Computed values

| Compound | Space group | Method | ΔH_mix relative to FeSi (P213) and FeGe (P213) [meV atom⁻¹] |
|---|---|---|---|
| ordered FeSi0.25Ge0.75 | R3 | MACE-MPA-0 (machine-learned potential) | 16.04 |